Simulation summary

According to r2SCAN meta-GGA, the Al-terminated θ-CuAl2(110) / 3.3 O atoms per nm² / Al2-terminated θ-CuAl2(110) junction (listed from the bottom up, close-packed rows parallel) (remark: an idealized interface) has a closest O-Al approach of 1.88 Å and a closest O-Cu approach of 3.07 Å.
At the r2SCAN meta-GGA level, the Cu-O pair (Cu on Al's site and interstitial O) in Al (Fm-3m) (108-site supercell, 2.17 Å apart, sharing no host neighbours, O beside 3 Al) shows a d$_{min}$(O-Al) of 1.82 Å.
According to r2SCAN meta-GGA, the O-decorated 52.2° Σ75 (3 -4 0)/(2 -11 10) asymmetric GB of CsCl-structured NiAl (lowest arrangement found, 3.25 solute atoms per nm²) (remark: a lower structure may exist; may depend on the cell's size) has a closest O-Al approach of 1.79 Å and an average volume of the Voronoi polyhedra around the O solute atoms of 11.6 Å^3.
According to r2SCAN meta-GGA, interstitial O at the Σ7 (321)[-111] symmetric tilt grain boundary in CsCl-type RuAl (3.0 solute atoms per nm²) has a closest O-Al approach of 1.81 Å, a closest O-Ru approach of 2.16 Å, an oxygen solute charge by Bader partitioning of -1.49 e and a segregation-induced normal expansion of the grain boundary, relative to the undecorated boundary of 0.22 Å.